| formula | symmetry | system | method | remark | ΔE_sub [eV] |
|---|---|---|---|---|---|
| BaCa2Mg2In2 | R-3m, no. 166 | Ge replacing In, 1 in every 8 substituted | r2SCAN | - | -0.31 |
| BaAg2SiSTe3 | Cm, no. 8 | Ge replacing Si, 1 in every 4 substituted | mBEEF | doubtful: it includes the strain energy of another functional's geometry | 0.41 |
| Zr3Ti2Sb3 | P6_3/mcm, no. 193 | vanadium replacing Ti, 1 in every 8 substituted | r2SCAN | - | 0.95 |
| Nb4Mo5 | P-3m1 | W substituting for Nb (next to 8 Mo and 6 Nb), 1 in 16 | optPBE-vdW | doubtful: it includes the strain energy of another functional's geometry | 0.16 |
| Hf2Rh | Fd-3m | Sc substituting for Hf (6-fold site), 1 in 16 | MS-B86bl | doubtful: it includes the strain energy of another functional's geometry | 0.09 |
| P2Se | P2_1/m, no. 11 | S replacing Se, 1 in every 8 substituted | LDA | doubtful: it includes the strain energy of another functional's geometry | -0.37 |
| tetragonal perovskite lead titanate | - | Cu replacing Ti, 1 in every 8 substituted | r²SCAN+rVV10 | - | 10.02 |
| monoclinic silver carbonate | - | Co replacing C, 1 in every 6 substituted | PBEsol | - | 3.25 |
| CoAg2Al2 | I4mm, no. 107 | Ga replacing Al (12-fold site), 1 in every 10 substituted | TM | doubtful: it includes the strain energy of another functional's geometry | 0.10 |
| dimanganese boride | I4/mcm, no. 140 | Fe replacing Mn, 1 in every 16 substituted | LDA | doubtful: it includes the strain energy of another functional's geometry | 0.22 |
| Pd2In3 | P-3m1, no. 164 | Hf replacing Pd, 1 in every 12 substituted | mBEEF | doubtful: it includes the strain energy of another functional's geometry | 2.13 |
| Y3Sc2InN6 | Cm, no. 8 | Ti replacing Y (site 2 of 3), 1 in every 6 substituted | r²SCAN+SOC | - | 0.75 |
| stannite Cu2HgSnTe4 | - | Zr replacing Hg, 1 in every 4 substituted | PBEsol | doubtful: it includes the strain energy of another functional's geometry | -0.46 |
| Mn2IrCo2NiGa2 | P-4m2 | Cu substituting for Co (site 1 of 2), 1 in 8 | r²SCAN+rVV10 | - | 0.48 |
| Ti4O5 | I4/m, no. 87 | W replacing Ti, 1 in every 16 substituted | r2SCAN | - | 4.66 |
| Ir6InAl | P4/mmm, no. 123 | Co replacing Ir (next to 4 In and 8 Ir), 1 in every 24 substituted | MACE-MPA-0 (machine-learned potential) | - | 0.22 |